First-principles data

MS-B86bl run on Co3PdNi(010) slab (Cmcm), slab thickness = 11.2 Å (remark: doubtful: it includes the strain energy of another functional's geometry) finished: E_surf = 1.72 J m⁻²
PBEsol run on Ba6CaMg, (100) film, about 10 Å thick ({110} on the underlying tetragonal axes), with Eu for the outermost Ca finished: density of states within about 0.2 eV of the Fermi energy = 1.598 states/eV per atom, degree of spin polarisation around E_F = 4.13 %, largest atomic spin magnetic moment = 7.273 Bohr magnetons